Computed values

formula & space group & system & measured & theory & remark & calculated band gap E$_g$ [eV] \\
\hline
orthorhombic ordered Sr$_{0.5}$Ca$_{0.5}$HfO$_3$ & Pmc2$_1$ & - & - & evGW0 & - & 7.1 \\
rhombohedral Cd$_{12}$Zn$_3$InNTe$_{15}$ & R3m & - & - & HSEsol & - & 1.2 \\
Ag15BiAl16Te8S24 & P1 & no spin & - & r2SCANh & - & 1.6 \\
monoclinic Ca$_2$InTaO$_6$ & P2$_1$/c & - & - & HSE06 hybrid DFT & - & 5.7 \\
tetragonal Ce$_{15}$Cu$_2$O$_{32}$ & I4/mmm & - & - & r2SCAN+U & - & 1.4 \\
tetragonal CsLaTe$_4$ & P4/nbm & - & - & r2SCANh & - & 1.2 \\
monoclinic Y$_7$Cr$_8$O$_{24}$ & Pm & - & - & HSE06 hybrid DFT & - & 0.5 \\
monoclinic SrCdB$_8$O$_{14}$ & Pm & - & - & r2SCAN meta-GGA & - & 4.3 \\
Mg3ZnTe4 & I-42m & - & - & HSE06 hybrid DFT & - & 2.9 \\
orthorhombic Cd$_2$SiS$_4$ & Pnma & - & - & evGW0 & - & 3.2 \\
monoclinic Be$_2$NiAl$_2$GeO$_8$ & P2$_1$/m & - & - & r2SCAN+U & - & 4.1 \\
tetragonal Hg$_6$GeS$_8$ & P-42m & - & - & evGW0 & - & 1.2 \\
MnFeAl3Si & Amm2 & - & - & HSE06 hybrid DFT & - & 0.1 \\
orthorhombic HoTe$_2$ & Pnnm & - & - & r2SCAN meta-GGA & 4f levels left out & 0.4 \\
rhombohedral CaLa$_2$SnO$_6$ & R-3 & - & - & HSE06 hybrid DFT & - & 5.8 \\
triclinic MgIn$_5$Nb$_6$O$_{24}$ & P-1 & - & - & HSE06 hybrid DFT & - & 2.1 \\
trigonal Ta$_2$Zn$_2$N & P-3m1 & - & - & r2SCAN meta-GGA & - & 0.0 \\
hexagonal ReTc$_3$ & P6$_3$/mmc & - & - & r2SCAN meta-GGA & - & 0.0 \\
monoclinic Na$_3$Bi$_2$SbSe$_6$ & C2/m & - & - & DD-r2SCANH with spin-orbit coupling & - & 1.1 \\
orthorhombic CuHgAlTe$_3$ & C222$_1$ & - & - & HSE06 with spin-orbit coupling & - & 1.1 \\
orthorhombic CaPdInPb & Cmc2$_1$ & - & - & r2SCAN meta-GGA & - & 0.0 \\
orthorhombic Ba$_2$SnSe$_3$F$_2$ & Pnma & - & Ba2SnSe3F2 (orthorhombic): band gap = 2.49 eV & HSE06 hybrid DFT & - & 2.8 \\
rhombohedral TcHg$_7$GeAs$_6$P$_6$ & R3 & - & - & r2SCAN+rVV10 & - & 0.0 \\
rhombohedral ordered Ge$_{0.1}$Si$_{0.9}$ & R3m & - & - & HSE06+D3 & - & 0.9 \\